Computed values

Within HSE06 hybrid DFT, a neutral Co vacancy in ScCo2C (P6222) (36-atom cell, from the pure elements) (remark: doubtful: it includes the strain energy of another functional's geometry) is found to have an E_f of 0.4 eV.

Within DFT (PBEsol), the ScCoPdAl (110) surface (#216) (6.5 Å film) (remark: doubtful) is found to have a largest local spin magnetic moment μ_spin of 0.376 μB.

Within N12, Nb substituting for Mo (site 2 of 3) in WMo3S7Te (Pm) (1 in 12) (remark: doubtful: it includes the strain energy of another functional's geometry) is found to have a substitution energy E_sub of -0.3 eV.

Within HSE12s+SOC, a (10-10) film of Ba2YS3 (about 14 Å thick (on the ordered crystal's own axes), with Ca for the outermost Ba) is found to have a density of electronic states g(E) within roughly 0.2 eV on either side of the Fermi level of 0.303 states/eV per atom.

A sheet of SnMoS3Se (C2/m) (2 layers) was studied in LDA (VWN), where its density of electronic states g(E) within roughly 0.2 eV on either side of the Fermi level equals 0.436 states/eV per atom.

A neutral Va_Al center (14-fold site) in Ru2PtAl3 (#65) (24-atom cell, from the pure elements) was studied in r2SCAN meta-GGA, where its E_f equals 4.7 eV.

the IrCo2Al4 (0001) surface (#166) (12.9 Å film) was studied in r²SCAN+rVV10, where its surface energy per unit area equals 2.1 J m⁻².

Within r2SCAN meta-GGA, Pb substituting for Sn in La5Ir2Sn (Fmmm) (1 in 4) is found to have an a-axis length of 11.51 angstrom, a b-axis lattice constant of 11.51 angstrom, a cell parameter along the c axis of 14.19 angstrom, a mean distance between the dopant and its 10 nearest neighbours of 3.508 angstrom and a change in cell volume per atom of 0.294 %.

Within r²SCAN+SOC, the (100) surface of In4GeS3 (Pmmn) (8.3 Å film) (remark: doubtful: it includes the strain energy of another functional's geometry) is found to have a surface energy per unit area of 0.4 J m⁻².

The (010) surface of Cu2TeSe3 (Cc) (11.4 Å film) was studied in TM (remark: doubtful: it includes the strain energy of another functional's geometry), where its surface energy per unit area equals 0.3 J m⁻².

A Sb_Se center in SrLaAgSeTe2 (#63) (1 in 6) was studied in vdW-DF-cx, where its calculated widest gap in the density of states around E_F equals 0.851 eV and its calculated energy separation between the highest filled and lowest empty states equals 0.000 eV.

Within MACE-MPA-0 (machine-learned potential), a substitutional vanadium impurity at the Mn site in Mn2Rh3Sb (#164) (1 in 12) is found to have a substitution energy E_sub of 0.4 eV.

Within HSE06+D3(BJ), a neutral Se vacancy (site 3 of 8) in Ta2Sn3S2Se8 (P3m1) (45-atom cell, from the pure elements) (remark: doubtful: it includes the strain energy of another functional's geometry) is found to have an E_f of 2.4 eV.

Within r²SCAN+D3(BJ), a sheet of Nb2Mo3S7Se3 (remark: doubtful) is found to have an electron affinity of 5.8 eV.

A Se_O center (site 4 of 8) in ordered Hf0.5Ti0.5NbO4 (#6) (1 in 16) was studied in r2SCAN meta-GGA, where its density of electronic states g(E) within roughly 0.4 eV on either side of the Fermi level equals 0.179 states/eV per atom.

InGa2N2As (#44) was studied in r2SCAN meta-GGA, where its atomic volume equals 16 Å³ per atom.